DFT results

AlF3 (Pnma) by r²SCAN => density 3.52 g/cm³, energy above competing phases 273 meV/atom, cohesive energy 5.15 eV/atom; vs experiment: AlF3 (R-3c): density = 3.07 g/cm³ (288 to 298 K), cohesive energy = 5.35 eV per atom (heats of formation)
Ta12Ag6N5 (C2/m) by PBEsol => net magnetic moment 0.0 μB/atom
Tm3Ru(010) surface (Pnma, orthorhombic) by r²SCAN => work function 2.7 eV
CaMg2Zr3N6 (Fddd, orthorhombic) by r²SCAN => bulk modulus 189 GPa
NaMgAs (P4/nmm, tetragonal) by r²SCAN => net magnetic moment 0.0 μB/atom
LiRe3N6 (P63/mcm, hexagonal) by r²SCAN => volume 11 Å³/atom
ordered Ge0.2Si0.8C (P63mc, hexagonal), point defect B_C by r2SCAN+rVV10, against HSE06's band edges => defect's donor level, below the conduction-band bottom 2.60 eV, dopant acceptor level above the valence-band top 1.06 eV, defect's deepest level, from the nearer band edge 1.06 eV
Ti2CN (R-3m, rhombohedral), point defect V_N^{0} by r²SCAN => change of the net moment by a vacancy 0.00 μB